Computed values

Q: What does DFT-HSE06 give for MoPd₅CuAg (Fmm2, #42) (remark: doubtful: it includes the strain energy of another functional's geometry)?
A: The energy relative to the composition-weighted average of MoPd₅Ag₂ and MoPd₅Cu₂ in their I4/mmm forms is 13.70 meV atom⁻¹.